First-principles data

| Compound | Symmetry | Method | Result |
|---|---|---|---|
| SrAg₂S₂ | No. 141 | DFT (r2SCAN) | formation energy -1.1 eV per atom |
| Ta₃Li₂ | No. 139 | PET-OMat-S (machine-learned potential) | elastic constant C44 22.96 GPa; Poisson's ratio (Hill average) 0.278; longitudinal speed of sound in a polycrystal 2.867 km/s; transverse speed of sound in a polycrystal 1.589 km/s; elastic Debye temperature 201.5 K |